{"formula": "SiH2Cl2* scission to SiHCl2* + H* over Ni-terminated δ-phase Ni2Si (100) (lattice axes b < a < c) carrying 2.9 preadsorbed PF3 per nm²", "case": "cell cross-section 1.05 nm^2", "xc": "harmonic transition-state theory on optB88-vdW//rev-vdW-DF2", "remark": "the same calculation in rev-vdW-DF2 missed its lab check on clean surfaces' barriers; the layer rearranges into a higher form than its reference, and a lower one may exist", "log10 of the backward rate constant in s⁻¹ (300 °C, per site at unit coverages)": 10.2, "log10 of the reaction probability per collision from the gas (300 °C, if the layer doesn't block it)": 0.0}
{"formula": "extra tungsten atom in organosilicate glass (SiCOH) in which every Si bears one methyl group", "case": "charge state 0, averaged over the lowest-energy site in each cell", "xc": "r2SCAN", "remark": "this method missed its lab check; the glass is a bond-switching model", "distance from W to its nearest atom [Å]": 1.66}
{"formula": "hydroxyl-covered wurtzite-type ZnO(0001) bearing 5.6 bridge-bonded OH groups per square nanometer", "case": "surface O atom (bonded to H and Zn, and to Si of the adsorbate; donating an H bond to O; 0.6 Å above the adsorbate-free surface's top heavy atom) beside intact adsorbed SiH2I2, coverage = 0.92/nm2", "xc": "PBEsol ΔSCF on r2SCAN+rVV10 geometries", "remark": "its lab check passed, but had no case like this; the slab has an unscreened polarization field; the slab's own field lowers the top's lines by roughly 0.2 eV against the substrate's; at best metastable, as a reacted form is lower; a bond of the surface opens", "core-level O 1s binding energy (from the vacuum level of the adsorbate-free surface, calibrated to one measured line) [eV]": 534.85, "core-level O 1s binding-energy shift (relative to the substrate's own line) [eV]": 1.32}
{"formula": "β-Ga2O3", "case": "defect pair of a substitutional lithium impurity at the gallium site and a substitutional fluorine impurity at the oxygen site, charge +2, spin 3/2, on the Ga site with 4 O at a mean 1.84 Å and the O site with 4 Ga at a mean 2.01 Å, about Cs symmetry, nucleus: Ga with 6 O at 1.93 to 2.06 Å, 4.4 Å from the atom with the most spin, mean of 2 alike", "xc": "DD-PBE0 on HSE06 geometries", "remark": "the ground state is unsure; the sign means little, as η is near 1", "quadrupole coupling eQVzz/h of ⁶⁹Ga [MHz]": 10.7}
{"formula": "reaction Ru(cymene)(chd)* → Ru(cyclo[C(CH(CH2)(CH3))CHCHC(CH3)CHCH])(chd)* + H* on Ru(10-15)", "case": "chd: 1,3-cyclohexadiene, cymene: p-cymene", "xc": "harmonic transition-state theory on rev-vdW-DF2", "remark": "this method missed its lab check on barriers; an adsorbate's ring lies on the surface, and has nearly left its metal", "log10 of the forward rate constant in s⁻¹ (200 °C)": 6.4, "log10 of the forward rate constant in s⁻¹ (300 °C)": 7.4, "log10 of the forward rate constant in s⁻¹ (400 °C)": 8.2, "log10 of the backward rate constant in s⁻¹ (300 °C, per site at unit coverages)": 7.5}
{"formula": "amorphous In-Ga-Zn oxide (In:Ga:Zn = 2:1:2)", "case": "O atom (bonded to 2 In, 1 Ga and 1 Zn; 3.99 Å from the defect) at interstitial H (charge +1; as a hydroxyl; nearest metals Zn at 2.5 Å, In at 2.6 Å, In at 2.7 Å, Zn at 2.9 Å and In at 3.1 Å)", "xc": "HSE06 on r2SCAN geometries", "remark": "such values missed their lab check; a learned potential made the glass", "quadrupole coupling C_Q of ¹⁷O [MHz]": -1.70}
{"formula": "gaseous InBr3(thf)", "case": "name: tribromo(tetrahydrofuran)indium", "xc": "binary-encounter-Bethe (BEB) theory on G0W0 levels//ωB97X-D3(BJ)", "remark": "this method missed its lab check", "peak total electron-impact ionization cross section [Å²]": 28.7}
{"formula": "elementary reaction Ta(CH3O)2(NH2)* + H* → Ta(CH3O)(NH2)* + CH3OH* on ε-TaN(10-11) with N termination", "xc": "RPBE//rev-vdW-DF2", "remark": "this method puts whole depositions too far uphill", "reaction energy (each species adsorbed separately) [eV]": 1.12}
{"formula": "Ir(acac)(CO)2 adsorbed on Ir(111) precovered with 5.0 C2H5 per nm²", "case": "1.61 nm² cell, acac: acetylacetonate", "xc": "rev-vdW-DF2", "remark": "this method missed its lab check on clean surfaces", "adsorption energy (negative if bound) [eV]": -1.41, "change in adsorption energy from the clean surface (positive if weaker) [eV]": 1.58}
{"formula": "clean (001)-oriented C54 TiSi2 surface", "case": "C atom (in C6O5W; bonded to W, and to 2 Si and 2 Ti of the surface) of reacted W(CO)6 (split into C6O5W (on Si and Ti) and O (on Si and Ti)), coverage = 0.64/nm2", "xc": "r2SCAN+rVV10", "remark": "the thin slab distorts; the surface is metastable, as it has a lower form; other products may be lower", "bond length C-W [Å]": 2.28, "shortest bond length C-Si (to the surface) [Å]": 1.83, "longest bond length C-Si (to the surface) [Å]": 1.84, "shortest bond length C-Ti (to the surface) [Å]": 2.21, "longest bond length C-Ti (to the surface) [Å]": 2.50, "height above the adsorbate-free surface's top heavy atom [Å]": 0.8}
{"formula": "silicon-rich hydrogenated amorphous silicon nitride (SiN:H) with 13% H (modelled as Si52N56H16)", "case": "reaction Si-Si + NH3 → Si-NH2 + H-Si of one molecule with one Si-Si bond, at one 2.37 Å bond picked as typical, with the attacked Si bonded to 2 N and 2 Si, and the leaving Si to 1 H, 2 N and 1 Si at angles of 100°, 114° and 119° to the bond", "xc": "PBE0-D3(BJ) on r2SCAN+rVV10 geometries", "remark": "barely checked against measurements; the glass is a bond-switching model; other bonds change too; probably about 0.2 eV too low, to judge by coupled cluster on molecules; the highest of 2 saddles; a higher saddle may lie on the way", "transition-state energy (relative to the free gas and the empty glass) [eV]": 2.62, "activation barrier (from the molecule's lowest state beside the bond) [eV]": 3.25}
{"formula": "bare h-La2O3(0001)", "case": "F atom (bonded to 3 La of the surface; F-surface La 2.51 to 2.62 Å; one of 2 alike) of reacted hexafluorobutadiene (split into 3 × F (on La) and C4F3 (on La and O)), coverage = 0.83/nm2", "xc": "r2SCAN+rVV10", "remark": "other products may be lower", "height above the adsorbate-free surface's top heavy atom [Å]": 0.7}
{"formula": "SiO2(101) (α-cristobalite, 4.9 single silanols/nm²)", "case": "band of the bend of CH bonded to two C and Hf (mixed with the C-C stretch of CH bonded to two C and Hf; the 3rd highest in wavenumber of 5 such; 8 modes per cell) at the reacting site after the step O-Hf(C5H5)2Cl* + H2O → O-Hf(C5H5)2(OH)* + HCl (earlier: HfCp2Cl2 binds at O-H and loses Cl as HCl), supercell cross-section 1.6 nm²", "xc": "r2SCAN+rVV10", "remark": "such values missed their lab check in r2SCAN+rVV10; the product may have lower forms", "harmonic wavenumber (intensity-weighted mean) [cm-1]": 1075, "harmonic wavenumber with D in place of H [cm-1]": 772}
{"formula": "niobium boride NbB2", "sg": "P6/mmm, #191", "case": "V_Nb–Cl complex, Cl neighboring 10 B and 2 Nb, vacancy creation included, reference states: Cl2(g) for added Cl, elemental niobium for removed Nb", "xc": "r2SCAN+rVV10 on rescaled r2SCAN geometries", "remark": "not checked against measurements; the real crystal is probably full of vacancies, unlike this ideal one", "solution energy (without zero-point energy) [eV]": 7.44, "solution energy (with zero-point energy from r2SCAN) [eV]": 7.47}
{"formula": "2H-AlN", "case": "defect pair of a nitrogen-site vacancy and a substitutional yttrium impurity at the aluminum site, minimum-energy configuration at every charge state", "xc": "HSE06", "remark": "the spin is unsure; not checked against measurements", "lowest principal value of the elastic dipole (positive if it expands the crystal) (charge -1, Fermi level at the valence band top) [eV]": 7.0, "middle principal value of the elastic dipole (positive if it expands the crystal) (charge -1, Fermi level at the valence band top) [eV]": 18.1, "highest principal value of the elastic dipole (positive if it expands the crystal) (charge -1, Fermi level at the valence band top) [eV]": 21.9}
{"formula": "one H atom on free-standing monolayer h-BN with a single B vacancy whose 3 rim atoms are replaced by O", "xc": "rev-vdW-DF2 on r2SCAN+rVV10 geometries", "remark": "r2SCAN+rVV10 missed the one such barrier measured; the atom probably desorbs more easily than it passes; partly strain, at r2SCAN+rVV10's lattice constant", "barrier to pass through the sheet from where it lands [eV]": 0.90}
{"formula": "aqueous-phase scission of the aluminum–oxygen bond in Al(OH)F(H2O)-OAl(OH)2(H2O) (a molecular model for Al2O3) by HCl", "case": "with 3 extra waters treated explicitly, 1 mol L⁻¹ preassembled etchant, metal first coordinates the incoming group", "xc": "r2SCAN-D4/SMD//B3LYP-D4", "remark": "this method missed its lab check; includes the metal's uptake of water; the metal may hold too few waters; forms with a further bridge, which can be much lower, were left out", "Gibbs energy of the second transition state relative to the separated reactants (Al-O breaks, 25 °C) [kJ/mol]": -1.1}
{"formula": "clean W(110) + 10.6 H/nm²", "case": "recoil ejection of W from the surface, outward normal recoil of W (10 W-W, 3 W-H surface bonds, depth 1.06 Å below the top atom), cell area 0.85 nm², 0 K", "xc": "r2SCAN molecular dynamics", "remark": "not checked against measurements; the free atom's calculated spin isn't the real one's", "outward kinetic energy left to the W once it has escaped (estimated after a recoil of 11.64 eV) [eV]": 0.56, "outward kinetic energy left to the W once it has escaped (estimated after a recoil of 14.69 eV) [eV]": 3.72}
{"formula": "two-atom system of uncharged Ta and Pb in free space", "case": "lowest-lying state found, central collision (b = 0), energy in the centre-of-mass frame", "xc": "scalar-relativistic CCSD(T)", "remark": "not checked against measurements; lacks spin-orbit coupling, which matters here; less sure, as one determinant describes the pair poorly", "distance of closest approach (at 30 eV) [Å]": 1.582}
{"formula": "amorphous In-Ga oxide (In:Ga = 1:5)", "case": "O atom (bonded to 1 In and 2 Ga at 1.86 to 2.06 Å), defect-free, quenched sample 3", "xc": "r2SCAN", "remark": "such values missed their lab check; a learned potential made the glass", "quadrupole coupling C_Q of ¹⁷O [MHz]": 4.71, "field-gradient asymmetry η": 0.35}
{"formula": "3C-SiC", "sg": "F-43m, #216", "case": "silicon interstitial, 3C polytype, charge +2, spin 1, about C3v symmetry, nucleus: Si with 4 C at 1.81 to 2.00 Å and 1 Si at 2.40 Å, 2.4 Å from the atom with the most spin, mean of 3 alike", "xc": "r2SCAN on HSE06 geometries", "remark": "the ground state is unsure; the cell is far too small for this state", "net spin on the atom (in its Voronoi cell) [electrons]": 0.045}
{"formula": "monoclinic HfO2", "sg": "P21/c, #14", "case": "substitutional nitrogen impurity at the oxygen site, O3c site, q = +4, 1 unpaired e⁻, off-site N (interstitial-like, next to a vacancy), no phonon–free-carrier scattering, n_d = 1×10^20 cm⁻³, orientation-averaged", "xc": "HSE06 (partly with r2SCAN force constants) + T-matrix and Boltzmann transport", "remark": "the same calculation in r2SCAN missed its lab check on dopants that give free carriers; the defect's scattering is probably a little low; leaves out scattering by the defect's spin or reorientation; the host's anharmonic force constants fit less well than usual", "lattice thermal conductivity at 300 K (free paths limited by boundaries to 20 nm) [W/(m K)]": 4.22, "lattice thermal conductivity at 300 K (free paths limited by boundaries to 100 nm) [W/(m K)]": 6.10, "lattice thermal conductivity at 300 K (free paths limited by boundaries to 1000 nm) [W/(m K)]": 8.36}
{"formula": "bare (110)-oriented tantalum surface", "case": "O atom (bonded to C, and to 3 Ta of the surface) of intact adsorbed acetic acid, coverage = 0.81/nm2", "xc": "r2SCAN ΔSCF on r2SCAN+rVV10 geometries", "remark": "not checked against measurements; at best metastable, as a reacted form is lower", "core-level O 1s binding-energy shift (relative to O bonded to C in gaseous AcOH, after adding the adsorbate-free surface's work function) [eV]": -1.17, "initial-state part of the O 1s shift (relative to O bonded to C in gaseous AcOH, after adding the adsorbate-free surface's work function) [eV]": 2.84, "final-state (screening) part of the O 1s shift (relative to O bonded to C in gaseous AcOH, after adding the adsorbate-free surface's work function) [eV]": -4.01}
{"formula": "a single Mn adatom on Mo(211)", "xc": "transition-state theory on RPBE with r2SCAN+rVV10's prefactor", "remark": "the same calculation in r2SCAN+rVV10 missed its lab check on barriers; the prefactor is assumed, and may be tenfold off", "rate per path of exchange with a surface atom (25 °C) [s⁻¹]": 1.1e-12, "rate per path of exchange with a surface atom (100 °C) [s⁻¹]": 8.7e-08, "rate per path of exchange with a surface atom (250 °C) [s⁻¹]": 0.034, "rate per path of exchange with a surface atom (400 °C) [s⁻¹]": 43}
{"formula": "reaction Rh(EtCp)(chd)* → Rh(cyclo[C(CHCH3)CHCHCHCH])(chd)* + H* on Rh(211) precovered with 7.3 CO per nm²", "case": "1.78 nm² cell, chd: 1,3-cyclohexadiene", "xc": "r2SCAN+rVV10//rev-vdW-DF2", "remark": "the same calculation in rev-vdW-DF2 missed its lab check on clean surfaces' barriers; the slab's lower magnetic state isn't used; it binds differently on the clean surface", "energy of the transition state less that on the clean surface, both relative to the gas [eV]": 0.92}
{"formula": "reaction HCl* → Cl* + H* on Si-terminated IrSi(011) (axes b < a < c) precovered with 8.9 Cl per nm²", "case": "cell cross-section 1.57 nm^2", "xc": "harmonic transition-state theory on rev-vdW-DF2", "remark": "this method missed its lab check on clean surfaces' barriers; any barrier to entering the layer is left out", "log10 of the reaction probability per collision from the gas (300 °C, if the layer doesn't block it)": -2.3}
{"formula": "amorphous In-Ga-Zn oxide (In:Ga:Zn = 3:2:1)", "case": "In atom (bonded to 6 O; 3.84 Å from the defect) at an O vacancy holding one H (charge +1; as H on metal; the missing O was bonded to 1 In and 2 Ga; nearest metals Ga at 1.7 Å, Ga at 2.1 Å, In at 2.5 Å, Ga at 3.0 Å and Zn at 3.6 Å)", "xc": "LAK on r2SCAN geometries", "remark": "such values missed their lab check, which had only other elements; a learned potential made the glass", "quadrupole coupling C_Q of ¹¹⁵In [MHz]": 123}
{"formula": "a-InGaO (In:Ga = 1:1)", "case": "Ga atom (bonded to 4 O; to 5 O without the defect; 2.38 Å from the defect) at an O vacancy holding one H (charge +1; as H on metal; the missing O was bonded to 1 In and 2 Ga; nearest metals Ga at 1.9 Å, In at 2.2 Å, Ga at 2.4 Å, Ga at 2.9 Å and Ga at 3.5 Å)", "xc": "LAK on r2SCAN geometries", "remark": "such values missed their lab check; a learned potential made the glass", "quadrupole coupling C_Q of ⁷¹Ga [MHz]": -30.9}
{"formula": "hydroxylated (111) surface of bixbyite-type In2O3 with a bridging OH coverage of 3.4 nm⁻²", "case": "N atom (in C4H13N2Si; bonded to 2 C and Si, and to In of the surface) of the adsorbed product of the step O-H* + SiH(NMe2)3 → O-SiH(NMe2)2* + HNMe2, coverage = 0.56/nm2", "xc": "r2SCAN on r2SCAN+rVV10 geometries", "remark": "the product may have lower forms", "Bader charge of N (ground state) [e]": -1.47, "Bader charge of N (with the core hole, counting its charge) [e]": -1.31, "adsorbate's gain of Bader electrons with the core hole (which overstates the charge transfer)": 0.22}
{"formula": "baddeleyite (ZrO2)", "case": "tantalum diffusing interstitially, path: the lowest for long-range travel along one line, charge +2", "xc": "PBEsol", "remark": "a rival form or path lies close; the supercell may bias an open shell's anisotropy; not checked against measurements", "slope of the migration barrier with tensile biaxial strain in the (001) plane [meV/%]": -124, "slope of the migration barrier with tensile strain under uniaxial stress along [100] [meV/%]": 28}
{"formula": "gas-phase reaction Hf(CH3)2Cp2 + cyclo[OSiH2OSiH2OSiH2OSiH2] → Hf(OSiH2OSiH2OSiH2OSiH2(cyclo[CHCHCHCHCH]))(CH3)2Cp", "case": "second reactant: a molecular model of a siloxane ring of four Si; surface modeled: silica", "xc": "ωB97X-D3(BJ)", "remark": "another of the model's groups binds in the highest saddle, which may lie too low", "activation entropy at 298 K and 1 bar (from separated reactants, singlet path) [J/(mol K)]": -216.3, "zero-point contribution to the activation enthalpy (from separated reactants, singlet path) [kJ/mol]": 4.1}
{"formula": "a single Sn adatom on Nb(110)", "xc": "r2SCAN+rVV10", "distance to the nearest Nb atom (at its lowest site) [Å]": 2.80, "height above the clean surface's outermost atom (at its lowest site) [Å]": 2.18, "Bader charge (at its lowest site) [e]": -0.41, "magnitude of its Hirshfeld spin moment (at its lowest site) [μB]": 0.00}